{"compound": "clean Si(001)-2×1", "system": "reaction NH3(g) → NH2* + H* (dissociative adsorption) at the two atoms of one dimer (bare Ge and bare Ge), 2.36 nm² cell", "method": "HSE06-D3(BJ)//r2SCAN+rVV10", "remark": "r2SCAN+rVV10 missed its lab check on barriers; the adsorbed state is at another site", "activation barrier (from the adsorbed state) [eV]": 1.84}
{"compound": "gas-phase dissociative electron attachment e⁻ + Mg(NEtMe)(OH) → Mg(NEtMe) + OH⁻", "method": "CCSD(T)//ωB97X-D3(BJ)", "remark": "not checked against measurements", "thermochemical threshold energy at 0 K [eV]": 3.01}
{"compound": "chlorine-on-oxygen substitutional defect in InGaZnO4 (amorphous, low density, 5.24 g/cm³)", "system": "O site originally coordinated by Ga (1.82 Å) and two In (2.15 and 2.19 Å)", "method": "HSE06 hybrid DFT", "remark": "a learned potential made the glass; not checked against measurements; one site in one model", "reaction energy of filling the O vacancy (negative if favourable) (from ½Cl2, charge 0 when empty and +1 when filled, Fermi level at the conduction band minimum) [eV]": -2.44, "reaction energy of filling the O vacancy (negative if favourable) (from ½Cl2, charge +2 when empty and +1 when filled, Fermi level at the conduction band minimum) [eV]": -3.36}
{"compound": "Sc-doped rocksalt GaN with 8.33% of the cation sites substituted", "system": "relaxed lattice parameters and positions (zero stress), one Ga44Sc4N48 SQS, no configurational averaging", "method": "DFT-LDA", "lattice constant a [Å]": 4.207}